r2SCAN predicts that Ir3Ge7 in Im-3m, #229 has a volume of 16.5 Å^3/atom.
HSE06+D3 gives Bi2O(SeO3)(SeO4) in C2/c, #15 a volume of 14.4 Å^3/atom.
r2SCAN predicts that Ti2CoAl3 in P63/mmc has a volume of 14.7 Å^3/atom.
r2SCAN predicts that Sc6WN8 in R-3m has a volume of 12.3 Å^3/atom.
r2SCAN+rVV10 gives Cd14SiTe16 in I-42m, #121 a volume of 34.3 Å^3/atom.
r2SCAN+U predicts that PdGe7V16O48 in P-1, #2 has a volume of 10.2 Å^3/atom.
r2SCAN gives Ti5Pt2B8 in Immm a volume of 9.9 Å^3/atom.
r2SCAN0 predicts that K2NiF4-type Sr2ZrO4 has a volume of 15.2 Å^3/atom.
HSE06 gives YBiTeO6 in P2_12_12_1, #19 a volume of 14.2 Å^3/atom.
r2SCAN+rVV10 predicts that BaIrSb2 in Cmcm, #63 has a volume of 27.1 Å^3/atom.
r2SCAN predicts that V6CN in P312, #149 has a volume of 11.5 Å^3/atom.
r2SCAN gives TlBi4Sb3I22 in P-1, #2 a volume of 46.3 Å^3/atom.
r2SCAN gives K2Sc12Ge3PS11 in P1 a volume of 21.4 Å^3/atom.
r2SCAN+rVV10 gives Mg3W4Se4S4Cl6 in P-3 a volume of 21.1 Å^3/atom.
HSE06+D3 gives B15PN16 in P-3m1, #164 a volume of 10.1 Å^3/atom.
r2SCAN predicts that CsPt2Si2 in I4/mmm, #139 has a volume of 25.0 Å^3/atom.
r2SCAN gives La2InO2 in I4/mmm, #139 a volume of 23.8 Å^3/atom.
HSE06 predicts that CaBi2O6 in P-31m, #162 has a volume of 14.7 Å^3/atom.
r2SCAN+rVV10 predicts that LuBiO4 in Cmmm, #65 has a volume of 13.8 Å^3/atom.
r2SCANh gives LiIn5Se4S4 in F-43m a volume of 23.8 Å^3/atom.
r2SCAN gives YGe in Cmcm, #63 a volume of 24.6 Å^3/atom.
r2SCAN predicts that Cu3Ge in Cmcm, #63 has a volume of 12.4 Å^3/atom.
r2SCAN predicts that BaZr3N4 in R-3m has a volume of 13.9 Å^3/atom.
r2SCAN gives Zr3Hg2C2 in R-3m, #166 a volume of 17.2 Å^3/atom.